DFT results

Conduction-band electrons in F7HK2Ti [#11] was studied in HSE06+SOC (remark: The electrons are so heavy that they may hop rather than move in bands, which the calculation assumes), where its peak relaxation-time-normalized power factor at 300 K equals 1.7 ×10¹⁰ W/(m K² s). Holes in WMo3Se4S4 [P3m1] was studied in r2SCAN+SOC (remark: The undoped crystal's own electrons and holes change the coefficient by 10 μV/K or more up to 10¹⁸ per cm³ at 600 K and up to 10¹⁹ at 900 K, and the second set's often at heavier doping and lower temperature too. Those values hang on the gap, and on giving electrons and holes the same relaxation time. r2SCAN usually makes a gap too narrow. HSE06 gives these bands a gap of 0.90 eV), where its max. power factor/τ (Seebeck magnitude ≥ 100 μV/K, T = 300 K) equals 4.6 ×10¹⁰ W/(m K² s). Within HSE06+SOC, conduction-band electrons in spinel Ge3N4 is found to have a peak relaxation-time-normalized power factor at 300 K of 7.7 ×10¹⁰ W/(m K² s), a peak relaxation-time-normalized power factor at 600 K of 23 ×10¹⁰ W/(m K² s) and a peak relaxation-time-normalized power factor at 900 K of 46 ×10¹⁰ W/(m K² s). Electrons in SrTa4O11 [P6322] was studied in HSE06+SOC, where its peak relaxation-time-normalized power factor at 300 K equals 9.0 ×10¹⁰ W/(m K² s), its peak relaxation-time-normalized power factor at 600 K equals 13 ×10¹⁰ W/(m K² s) and its peak relaxation-time-normalized power factor at 900 K equals 17 ×10¹⁰ W/(m K² s). Holes in Sb2S3 [P21/c] was studied in HSE06+SOC, where its peak relaxation-time-normalized power factor at 600 K equals 27 ×10¹⁰ W/(m K² s). Within HSE06+SOC, electrons in Sc2GeO5 [C2/c] is found to have a peak relaxation-time-normalized power factor at 600 K of 8.6 ×10¹⁰ W/(m K² s) and a peak relaxation-time-normalized power factor at 900 K of 12 ×10¹⁰ W/(m K² s). Within HSE06+SOC, conduction-band electrons in RbCdAuS2 (rubidium cadmium gold sulfide) [#54] is found to have a max. power factor/τ (Seebeck magnitude ≥ 100 μV/K, T = 300 K) of 4.6 ×10¹⁰ W/(m K² s). Within r2SCAN+SOC, free holes in As4Se7Sn [#164] (remark: The undoped crystal's own electrons and holes change the coefficient by 10 μV/K or more up to 10¹⁸ per cm³ at 300 K, up to 10¹⁹ at 600 K and up to 10²⁰ at 900 K, and the second set's often at heavier doping and lower temperature too. Those values, of which some even have their sign reversed, hang on the gap, and on giving electrons and holes the same relaxation time. r2SCAN usually makes a gap too narrow. HSE06 gives these bands a gap of 0.42 eV) is found to have a peak relaxation-time-normalized power factor at 300 K of 12 ×10¹⁰ W/(m K² s), a peak relaxation-time-normalized power factor at 600 K of 22 ×10¹⁰ W/(m K² s) and a peak relaxation-time-normalized power factor at 900 K of 30 ×10¹⁰ W/(m K² s).